Computed values

r²SCAN+rVV10 gives triclinic CuAg₂SeO₄ (space group P1̄) a density of 6.50 g/cm³, an energy above competing phases of 39 meV/atom and a cohesive energy of 3.68 eV/atom.
r2SCAN meta-GGA predicts that monoclinic ordered Sn₀.₆Ge₀.₄ (space group C2) has a density of 5.55 g/cm³, an energy above competing phases of 49 meV/atom, a cohesive energy of 3.46 eV/atom and a states at Fermi level of 0.01 per eV per atom.
r²SCAN+rVV10 gives monoclinic MoCoNiS₄ (space group Pm) a density of 5.08 g/cm³, an energy above competing phases of 177 meV/atom, a cohesive energy of 4.57 eV/atom and a states at Fermi level of 0.33 per eV per atom.
r²SCAN+rVV10 gives monoclinic GeSiN₂S (space group C2) a density of 3.67 g/cm³, an energy above competing phases of 72 meV/atom and a cohesive energy of 5.04 eV/atom.
r²SCAN+rVV10 predicts that trigonal InZn₂AgSe₄ (space group P3̄m1) has a density of 6.13 g/cm³, an energy above competing phases of 64 meV/atom and a cohesive energy of 3.10 eV/atom.
r²SCAN+rVV10 gives Cu5SeS4 (space group P-3m1) a density of 5.05 g/cm³, an energy above competing phases of 17 meV/atom, a cohesive energy of 3.82 eV/atom and a states at Fermi level of 0.61 per eV per atom.
r2SCAN meta-GGA gives rhombohedral NaSbBrF₃ (space group R3̄) a density of 3.70 g/cm³ and a cohesive energy of 3.49 eV/atom.
r2SCAN meta-GGA predicts that monoclinic BeCd₄O₅ (space group P2₁/c) has a density of 7.53 g/cm³, an energy above competing phases of 26 meV/atom, a cohesive energy of 3.80 eV/atom and a states at Fermi level of 0.01 per eV per atom.
r2SCAN meta-GGA predicts that Mn4Ir2Pd4Si (space group P4/mmm) has a density of 11.00 g/cm³, a cohesive energy of 4.79 eV/atom and a states at Fermi level of 0.386 per eV per atom.
r2SCAN meta-GGA predicts that orthorhombic HfSr₃O₅ (space group Pnma) has a density of 6.04 g/cm³, an energy above competing phases of 45 meV/atom and a cohesive energy of 6.19 eV/atom.
r²SCAN+rVV10 gives rhombohedral TaAg₂SbO₆ (space group R3̄) a density of 8.62 g/cm³, an energy above competing phases of 16 meV/atom and a cohesive energy of 5.17 eV/atom.
r²SCAN+U gives orthorhombic V₂AlO₄ (space group P2₁2₁2₁) a density of 4.33 g/cm³ and an energy above competing phases of 88 meV/atom.